Simulation summary

- amorphous SiO2 with 4.1 OH per nm², reaction O-H* + SiMe3Cl → O-SiMe3* + HCl (SiMe3Cl = chlorotrimethylsilane), 1.45 nm² cell, gas at 10 Pa: transition-state theory on r2SCAN+rVV10 (remark: not checked against measurements; one patch of a glass that a learned potential made; the slab has a lower form) k$_{B}$ T² d ln k$_{des}$/dT for the gaseous product at 250 °C 0.30 eV, log₁₀ of the Arrhenius prefactor for desorption of the gaseous reaction product, in s⁻¹, at 250 °C 15.3, log10 of the first-order rate constant for desorption of the gaseous product in s⁻¹ at 250 °C 12.4